First-principles data

Calculations on RbNaMgBr4 (No. 11) with r2SCAN+rVV10 shifted to the HSE06 gap yield a refractive index at long wavelengths of 1.68, an electronic permittivity of 2.81, a refractive index at 589 nm of 1.70, a birefringence at long wavelengths of 0.011, a birefringence at 589 nm of 0.011 and a Abbe number of 37.
Calculations on C2H4Li2N2O6S (P21/c) with r2SCAN+rVV10 shifted to the HSE06 gap yield a refractive index at long wavelengths of 1.66, an electronic permittivity of 2.77, a refractive index at 589 nm of 1.69, a birefringence at long wavelengths of 0.138, a birefringence at 589 nm of 0.157 and a Abbe number of 40.
With r2SCAN shifted to the HSE06 gap, we obtain for RbScF4 (Cmcm) a refractive index at long wavelengths of 1.43, an electronic permittivity of 2.04, a refractive index at 589 nm of 1.43, a birefringence at long wavelengths of 0.035, a birefringence at 589 nm of 0.036 and a Abbe number of 87.
With r2SCAN shifted to the HSE06 gap, we obtain for K5CuO2(CO3) (No. 39) a refractive index at long wavelengths of 1.62, an electronic permittivity of 2.62, a refractive index at 589 nm of 1.67, a birefringence at long wavelengths of 0.023, a birefringence at 589 nm of 0.025 and an onset of direct absorption at 1 per μm of 2.98 eV.
With r2SCAN+rVV10 shifted to the HSE06 gap, we obtain for Ba2Sr2Bi2S (No. 139) a refractive index at long wavelengths of 2.98, an electronic permittivity of 8.86, a refractive index at 589 nm of 3.62, a birefringence at long wavelengths of 0.169, a birefringence at 589 nm of 0.057 and an onset of direct absorption at 1 per μm of 1.19 eV.
Calculations on ReH2Br6 (P21/c) with r2SCAN+rVV10 shifted to the HSE06 gap yield a refractive index at long wavelengths of 2.20, an electronic permittivity of 4.84, a refractive index at 589 nm of 2.39, a birefringence at long wavelengths of 0.352, a birefringence at 589 nm of 0.490 and an onset of direct absorption at 1 per μm of 2.48 eV.
With r2SCAN+rVV10 shifted to the HSE06 gap, we obtain for Rb5NbS4F2 (No. 38) a refractive index at long wavelengths of 1.83, an electronic permittivity of 3.35, a refractive index at 589 nm of 1.91, a birefringence at long wavelengths of 0.018, a birefringence at 589 nm of 0.018 and a Abbe number of 13.
With r2SCAN+U shifted to the HSE06 gap, we obtain for LiAc2WO6 (No. 14) a refractive index at long wavelengths of 2.22, an electronic permittivity of 4.92, a refractive index at 589 nm of 2.34, a birefringence at long wavelengths of 0.021, a birefringence at 589 nm of 0.274 and an onset of direct absorption at 1 per μm of 1.71 eV.
Calculations on C17H11MnN5S2 (C2/c) with r2SCAN+rVV10 shifted to the HSE06 gap yield a refractive index at long wavelengths of 1.85, an electronic permittivity of 3.44, a refractive index at 589 nm of 1.92, a birefringence at long wavelengths of 0.350, a birefringence at 589 nm of 0.393 and an onset of direct absorption at 1 per μm of 3.51 eV.
With r2SCAN shifted to the HSE06 gap + spin-orbit coupling, we obtain for K3Bi3ZrS8 (No. 166) a refractive index at long wavelengths of 2.75, an electronic permittivity of 7.57, a refractive index at 589 nm of 3.31, a birefringence at long wavelengths of 0.446, a birefringence at 589 nm of 0.896 and an onset of direct absorption at 1 per μm of 2.35 eV.
With r2SCAN shifted to the HSE06 gap, we obtain for Sr2BiV3O11 (No. 2) a refractive index at long wavelengths of 2.07, an electronic permittivity of 4.27, a refractive index at 589 nm of 2.13, a birefringence at long wavelengths of 0.080, a birefringence at 589 nm of 0.090 and a Abbe number of 23.
With r2SCAN+rVV10 shifted to the HSE06 gap, we obtain for C6H10O3N2·H2O (No. 1) a refractive index at long wavelengths of 1.62, an electronic permittivity of 2.62, a refractive index at 589 nm of 1.64, a birefringence at long wavelengths of 0.216, a birefringence at 589 nm of 0.232 and a Abbe number of 54.
With r2SCAN shifted to the HSE06 gap, we obtain for Ba3SrN2F2 (No. 8) a refractive index at long wavelengths of 2.18, an electronic permittivity of 4.76, a refractive index at 589 nm of 2.39, a birefringence at long wavelengths of 0.032, a birefringence at 589 nm of 0.042 and an onset of direct absorption at 1 per μm of 2.29 eV.
Calculations on RbAgLaBr5 (No. 15) with r2SCAN+rVV10 shifted to the HSE06 gap yield a refractive index at long wavelengths of 1.81, an electronic permittivity of 3.29, a refractive index at 589 nm of 1.86, a birefringence at long wavelengths of 0.033, a birefringence at 589 nm of 0.039 and a Abbe number of 25.
Calculations on La3Cr4AmO12 (No. 6) with r2SCAN+U shifted to the HSE06 gap yield a refractive index at long wavelengths of 2.13, an electronic permittivity of 4.52, a refractive index at 589 nm of 2.17, a birefringence at long wavelengths of 0.016, a birefringence at 589 nm of 0.021 and a Abbe number of 34.
With r2SCAN+rVV10 shifted to the HSE06 gap, we obtain for C7H12O4 (C2) a refractive index at long wavelengths of 1.56, an electronic permittivity of 2.44, a refractive index at 589 nm of 1.57, a birefringence at long wavelengths of 0.041, a birefringence at 589 nm of 0.042 and a Abbe number of 70.
With r2SCAN shifted to the HSE06 gap, we obtain for MgScCrS4 (Imma) a refractive index at long wavelengths of 2.50, an electronic permittivity of 6.24, a refractive index at 589 nm of 2.71, a birefringence at long wavelengths of 0.038, a birefringence at 589 nm of 0.056 and an onset of direct absorption at 1 per μm of 2.78 eV.
Calculations on SrGeO3 (P21/c) with r2SCAN shifted to the HSE06 gap yield a refractive index at long wavelengths of 1.74, an electronic permittivity of 3.03, a refractive index at 589 nm of 1.76, a birefringence at long wavelengths of 0.048, a birefringence at 589 nm of 0.049 and a Abbe number of 48.
Calculations on Ca2HgO2Cl2 (No. 12) with r2SCAN shifted to the HSE06 gap yield a refractive index at long wavelengths of 1.81, an electronic permittivity of 3.29, a refractive index at 589 nm of 1.84, a birefringence at long wavelengths of 0.107, a birefringence at 589 nm of 0.118 and a Abbe number of 37.
Calculations on In2GaI8 (No. 12) with r2SCAN+rVV10 shifted to the HSE06 gap yield a refractive index at long wavelengths of 2.56, an electronic permittivity of 6.57, a refractive index at 589 nm of 2.56, a birefringence at long wavelengths of 0.368, a birefringence at 589 nm of 0.464 and an onset of direct absorption at 1 per μm of 0.77 eV.
With r2SCAN+rVV10 shifted to the HSE06 gap, we obtain for Rb2ZnPH (P21/m) a refractive index at long wavelengths of 2.23, an electronic permittivity of 4.96, a refractive index at 589 nm of 2.50, a birefringence at long wavelengths of 0.410, a birefringence at 589 nm of 0.660 and an onset of direct absorption at 1 per μm of 2.70 eV.
Calculations on (NH4)4P4S8·2H2O (No. 55) with r2SCAN+rVV10 shifted to the HSE06 gap yield a refractive index at long wavelengths of 2.03, an electronic permittivity of 4.11, a refractive index at 589 nm of 2.11, a birefringence at long wavelengths of 0.115, a birefringence at 589 nm of 0.125 and a Abbe number of 16.
With r2SCAN+U shifted to the HSE06 gap, we obtain for K2U(BO3)2 (No. 166) a refractive index at long wavelengths of 1.71, an electronic permittivity of 2.92, a refractive index at 589 nm of 1.73, a birefringence at long wavelengths of 0.076, a birefringence at 589 nm of 0.083 and a Abbe number of 44.
With r2SCAN+U shifted to the HSE06 gap, we obtain for Rb4CeAc3O8 (No. 166) a refractive index at long wavelengths of 1.82, an electronic permittivity of 3.31, a refractive index at 589 nm of 1.85, a birefringence at long wavelengths of 0.064, a birefringence at 589 nm of 0.068 and an onset of direct absorption at 1 per μm of 4.14 eV.
With r2SCAN+U+rVV10 shifted to the HSE06 gap, we obtain for CsCuCrCl6 (No. 5) a refractive index at long wavelengths of 1.76, an electronic permittivity of 3.08, a refractive index at 589 nm of 1.80, a birefringence at long wavelengths of 0.105, a birefringence at 589 nm of 0.134 and a Abbe number of 19.
Calculations on FrGaH3 (No. 12) with r2SCAN shifted to the HSE06 gap yield a refractive index at long wavelengths of 1.84, an electronic permittivity of 3.40, a refractive index at 589 nm of 1.90, a birefringence at long wavelengths of 0.103, a birefringence at 589 nm of 0.132 and a Abbe number of 19.
With r2SCAN+rVV10 shifted to the HSE06 gap, we obtain for Ru4H3BC12O12 (Cm) a refractive index at long wavelengths of 2.05, an electronic permittivity of 4.21, a refractive index at 589 nm of 2.15, a birefringence at long wavelengths of 0.158, a birefringence at 589 nm of 0.228 and a Abbe number of 13.
Calculations on Fr2LaInBr6 (No. 225) with r2SCAN+rVV10 shifted to the HSE06 gap yield a refractive index at long wavelengths of 1.86, an electronic permittivity of 3.45, a refractive index at 589 nm of 1.93, a Abbe number of 16, an onset of direct absorption at 1 per μm of 3.47 eV and a calculated onset above band gap of 0.16 eV.
With r2SCAN+rVV10 shifted to the HSE06 gap, we obtain for RbC4O3SF9 (No. 14) a refractive index at long wavelengths of 1.48, an electronic permittivity of 2.18, a refractive index at 589 nm of 1.49, a birefringence at long wavelengths of 0.031, a birefringence at 589 nm of 0.030 and a Abbe number of 89.
With r2SCAN+rVV10 shifted to the HSE06 gap, we obtain for K2LiCdCl5 (No. 36) a refractive index at long wavelengths of 1.68, an electronic permittivity of 2.81, a refractive index at 589 nm of 1.70, a birefringence at long wavelengths of 0.023, a birefringence at 589 nm of 0.026 and a Abbe number of 44.
With r2SCAN+rVV10 shifted to the HSE06 gap, we obtain for CuAlP2Se6 (No. 146) a refractive index at long wavelengths of 2.79, an electronic permittivity of 7.78, a refractive index at 589 nm of 3.09, a birefringence at long wavelengths of 0.603, a birefringence at 589 nm of 0.845 and an onset of direct absorption at 1 per μm of 2.37 eV.
Calculations on CsRb2OsO4 (No. 119) with r2SCAN shifted to the HSE06 gap yield a refractive index at long wavelengths of 1.91, an electronic permittivity of 3.64, a refractive index at 589 nm of 1.97, a birefringence at long wavelengths of 0.292, a birefringence at 589 nm of 0.343 and an onset of direct absorption at 1 per μm of 2.70 eV.